Simulation summary

At the HSE06 level, the (11-20) facet of RuCoCu2Al6 (P3m1) (8.2 Å slab) shows a density of states within about 0.2 eV of the Fermi level of 0.330 states/eV per atom.
According to PBEsol, the (100) facet of Cu3SbTe4 (I-42m) (15.1 Å slab) has a density of states within about 0.2 eV of the Fermi level of 0.540 states/eV per atom.
According to r2SCAN+D3(BJ), the (11-20) facet of KTiS2 (R3m) (5.3 Å slab) has a density of states within about 0.2 eV of the Fermi level of 0.286 states/eV per atom.
At the r²SCAN level, the (100) facet of BaZn2InSn (P4/nmm) (9.3 Å slab) (remark: doubtful) shows a density of states within about 0.2 eV of the Fermi level of 0.365 states/eV per atom.
According to r²SCAN, the (100) surface of VMnGa (I4mm) (11.8 Å film) (remark: doubtful) has a density of states within about 0.2 eV of the Fermi level of 0.283 states/eV per atom, a spin polarisation near the Fermi level of -4.88 % and a largest spin moment on one atom of 3.961 μB.
At the HSE06 level, the (100) facet of Pd7In (I4/mmm) (9.8 Å slab) shows a density of states within about 0.2 eV of the Fermi level of 0.692 states/eV per atom.
According to vdW-DF3-opt2, Mg2La2Sb2N (I4/mmm) has a density of states within about 0.2 eV of the Fermi level of 0.353 states/eV per atom.
According to r2SCAN+SOC, the (100) facet of PtAu3 (I4/mmm) (10.3 Å slab) (remark: doubtful) has a density of states within about 0.2 eV of the Fermi level of 0.330 states/eV per atom.
According to PBEsol, the (010) surface of ZrNiGe (Pnma) (7.7 Å film) has a density of states within about 0.2 eV of the Fermi level of 0.903 states/eV per atom.
According to PBEsol, the (001) facet of YCoAl2 (Cmcm) (3.5 Å slab) (remark: doubtful) has a density of states within about 0.2 eV of the Fermi level of 1.062 states/eV per atom.
According to PBEsol, the (110) surface of SrMg2Au (Cmcm) (16.4 Å film) (remark: doubtful) has a density of states within about 0.2 eV of the Fermi level of 0.659 states/eV per atom.
At the HSE03 level, the (100) facet of Nb5Sn (Cmmm) (4.6 Å slab) shows a density of states within about 0.2 eV of the Fermi level of 0.664 states/eV per atom.
At the HSE12s level, the (110) facet of Pd2Au6Al (C2/m) (11.6 Å slab) shows a density of states within about 0.2 eV of the Fermi level of 0.278 states/eV per atom.
At the r2SCAN+SOC level, the (100) facet of LaIrSn3 (I4mm) (4.8 Å slab) shows a density of states within about 0.2 eV of the Fermi level of 0.762 states/eV per atom.
At the PBEsol level, the (010) facet of Ca2AlSi (Amm2) (11.1 Å slab) shows a density of states within about 0.2 eV of the Fermi level of 0.492 states/eV per atom.
According to HSE06, a (0001) thin film of Mn3Co (approximately 8 Å thick, with Ir on the outermost Co sites) has a density of states within about 0.2 eV of the Fermi level of 0.643 states/eV per atom.
According to SCAN+rVV10, Ba3Sr (C2/m) has a density of states within about 0.2 eV of the Fermi level of 1.689 states/eV per atom.
At the PBEsol level, the (010) facet of MgSc5Se6 (C2/m) (5.7 Å slab) shows a density of states within about 0.2 eV of the Fermi level of 0.581 states/eV per atom.
According to r²SCAN, the (10-11) facet of Ti6Ni7 (R-3m) (12.1 Å slab) has a density of states within about 0.2 eV of the Fermi level of 1.198 states/eV per atom.
At the PBEsol level, Fe2NiGa (I4/mmm) shows a density of states within about 0.2 eV of the Fermi level of 0.801 states/eV per atom, a mean Fermi velocity of 3.245 10⁵ m/s, a spin polarisation near the Fermi level of -25.20 %, a shear modulus (Hill average) of 53.95 GPa, a Young's modulus (Hill average) of 147.8 GPa and an elastic constant C11 of 225.0 GPa.
According to r²SCAN, the (100) surface of TiTa (P4/nmm) (14.7 Å film) has a density of states within about 0.2 eV of the Fermi level of 1.500 states/eV per atom.
According to LDA, TaMo2B2 (P4/mbm) has a density of states within about 0.2 eV of the Fermi level of 0.487 states/eV per atom.
According to r²SCAN, the (110) surface of Ru4FeAl5 (P4/mmm) (4.2 Å film) has a density of states within about 0.2 eV of the Fermi level of 0.906 states/eV per atom, a spin polarisation near the Fermi level of -32.82 % and a largest spin moment on one atom of 2.983 μB.
According to r²SCAN, the (100) facet of Ca3Ag2Zn (Cmmm) (7.7 Å slab) has a density of states within about 0.2 eV of the Fermi level of 0.852 states/eV per atom.
According to HSE06, the (0001) facet of Co3PtNi3 (P63/m) (4.1 Å slab) has a density of states within about 0.2 eV of the Fermi level of 0.281 states/eV per atom, a spin polarisation near the Fermi level of -3.16 % and a largest spin moment on one atom of 2.297 μB.
At the HSE06 level, MnAl (Pm-3m) shows a density of states within about 0.2 eV of the Fermi level of 0.301 states/eV per atom, a spin polarisation near the Fermi level of -42.97 % and a largest spin moment on one atom of 3.686 μB. Measurements on MnAl (τ, P4/mmm) find an ordered moment of 1.94 μB (for Mn).
At the r2SCAN-L level, Y3Se2 (R-3m) shows a density of states within about 0.2 eV of the Fermi level of 0.880 states/eV per atom.
According to BEEF-vdW, the (110) facet of Ru3CoNiAl5 (P4mm) (6.3 Å slab) has a density of states within about 0.2 eV of the Fermi level of 0.844 states/eV per atom.
According to r²SCAN, the (110) facet of Hf5Fe4Zn (P4/mmm) (4.4 Å slab) has a density of states within about 0.2 eV of the Fermi level of 0.992 states/eV per atom.
According to HSE06, the (001) facet of TaW2Mo8 (C2/m) (5.9 Å slab) has a density of states within about 0.2 eV of the Fermi level of 0.768 states/eV per atom.
At the optPBE-vdW level, a nanosheet of HfVS2Se2 (Cm) (1 ML) shows a density of states within about 0.2 eV of the Fermi level of 0.439 states/eV per atom, a spin polarisation near the Fermi level of 82.93 % and a largest spin moment on one atom of 1.184 μB.
According to HSE06, the (10-10) facet of NbCo2 (P63/mmc) (4.1 Å slab) has a density of states within about 0.2 eV of the Fermi level of 0.336 states/eV per atom, a spin polarisation near the Fermi level of 5.75 % and a largest spin moment on one atom of 1.964 μB.